Calculated properties

Within MEAM (force field), MnFeCo2Ni4 (space group No. 25) (+1% uniaxial strain parallel to [001]) is found to have a strain energy per atom of 0.578 meV per atom and an axial stress under uniaxial loading (tensile positive) of 1.663 GPa.
alpha-LiAlO2 (space group No. 166) ((0001) biaxial strain, ε = +0.5%) was studied in rigid-ion Morse (force field), where its strain energy per atom equals 0.641 meV per atom and its direction-averaged in-plane stress σ_ip (positive for tension) equals 2.563 GPa.
rutile-type SiO2 ([100], [001] shear strain component = +2.4%) was studied in PET-MAD-S 1.6 (machine-learned potential), where its strain energy per atom equals 3.529 meV per atom and its tangential stress equals 6.096 GPa.
ordered In0.5Ga0.5P (space group No. 156) (uniaxially strained by +3% along [11-20], zero transverse strain) was studied in PBE+D3(BJ), where its strain energy per atom equals 7.522 meV per atom and its axial stress under uniaxial loading (tensile positive) equals 3.369 GPa.
ordered Sc0.75Al0.25N (space group No. 65) ((001) biaxial strain, ε = -0.8%) was studied in RPBE, where its strain energy per atom equals 1.863 meV per atom and its direction-averaged in-plane stress σ_ip (positive for tension) equals -3.530 GPa.
Within DFT-PBE, GaB5P6 (space group No. 8) ((001) biaxial strain, ε = +1.5%) is found to have a strain energy per atom of 6.546 meV per atom and a direction-averaged in-plane stress σ_ip (positive for tension) of 5.308 GPa.
NaGaSi2O6 clinopyroxene (+1.5% uniaxial strain parallel to [010]) was studied in DFT-PBE, where its strain energy per atom equals 1.010 meV per atom and its axial stress under uniaxial loading (tensile positive) equals 2.197 GPa.
Within PET-OMAD-S (machine-learned potential), GaAl2N3 (space group No. 156) ((0001) biaxial strain, ε = +0.5%) is found to have a strain energy per atom of 0.724 meV per atom and a direction-averaged in-plane stress σ_ip (positive for tension) of 2.118 GPa.
rock-salt AgCl ((111) biaxial strain, ε = +2.4%) was studied in PBE+D3(BJ), where its strain energy per atom equals 1.487 meV per atom and its direction-averaged in-plane stress σ_ip (positive for tension) equals 0.472 GPa.
CrSi2-type TaGe2 (uniaxially strained by +3% along [0001], zero transverse strain) was studied in PET-OMat-S (machine-learned potential), where its strain energy per atom equals 13.50 meV per atom and its axial stress under uniaxial loading (tensile positive) equals 8.357 GPa.
Al6P5As (space group P3m1) (+2% biaxial strain in the (0001) plane) was studied in CHGNet 0.3.0 (machine-learned potential), where its strain energy per atom equals 4.341 meV per atom and its direction-averaged in-plane stress σ_ip (positive for tension) equals 1.580 GPa.
Within DFT-PBEsol, SiGe (space group P3m1) (+3% biaxial strain in the (11-20) plane) (remark: doubtful) is found to have a strain energy per atom of 20.89 meV per atom.
Cd2HgTe3 (space group No. 156) ([1-100], [11-20] shear strain component = +2.25%) was studied in DFT-PBEsol, where its strain energy per atom equals 0.661 meV per atom and its tangential stress equals 0.310 GPa.
CuBiSeCl2 (space group Cmcm) (+2.4% biaxial strain in the (001) plane, other dimensions held) was studied in rev-vdW-DF2, where its strain energy per atom equals 4.481 meV per atom.
Within SevenNet-l3i5+D3(BJ) (machine-learned potential), In5Ga3Te3Se5 (space group No. 8) (-2% uniaxial strain parallel to [010]) is found to have a strain energy per atom of 1.489 meV per atom and an axial stress under uniaxial loading (tensile positive) of -0.794 GPa.
Within rigid-ion Morse (force field), ordered Mg0.5Zn0.5O (space group No. 8) (+1% uniaxial strain parallel to [100]) is found to have a strain energy per atom of 0.338 meV per atom and an axial stress under uniaxial loading (tensile positive) of 0.900 GPa.
NiCuAl2 (space group No. 123) ((001) biaxial strain, ε = +1.5%) was studied in PET-OMAD-S (machine-learned potential), where its strain energy per atom equals 1.572 meV per atom and its direction-averaged in-plane stress σ_ip (positive for tension) equals 1.440 GPa.
Fe7O8 (space group No. 166) (-1.5% uniaxial strain parallel to [0001]) was studied in PET-OMat-S (machine-learned potential) (remark: doubtful), where its strain energy per atom equals 0.904 meV per atom and its axial stress under uniaxial loading (tensile positive) equals -1.881 GPa.
Within EAM (force field), WMoAl10 (space group P312) (+1% biaxial strain in the (0001) plane) is found to have a strain energy per atom of 1.274 meV per atom and a direction-averaged in-plane stress σ_ip (positive for tension) of 1.121 GPa.
matlockite-type BaFBr (space group No. 129) (uniaxially strained by +2.4% along [110], zero transverse strain) was studied in PET-OMat-S (machine-learned potential), where its strain energy per atom equals 2.726 meV per atom and its axial stress under uniaxial loading (tensile positive) equals 1.333 GPa.
Co3Cu2 (space group C2/m) (+1.6% biaxial strain in the (100) plane, other dimensions held) was studied in MEAM (force field), where its strain energy per atom equals 5.122 meV per atom and its direction-averaged in-plane stress σ_ip (positive for tension) equals 3.985 GPa.
Within PBEsol+D3(BJ), Al (space group Fm-3m) (+2% biaxial strain in the (001) plane) (remark: doubtful) is found to have a strain energy per atom of 7.984 meV per atom.
In4Ga2Sb3As3 (space group No. 115) (+2% uniaxial strain parallel to [110]) was studied in DFT-PBE, where its strain energy per atom equals 1.486 meV per atom and its axial stress under uniaxial loading (tensile positive) equals 0.863 GPa.
ordered Sb2Te1.5Se1.5 (space group No. 8) ((001) biaxial strain, ε = -2.25%) was studied in DFT (LDA), where its strain energy per atom equals 6.462 meV per atom and its direction-averaged in-plane stress σ_ip (positive for tension) equals -1.634 GPa.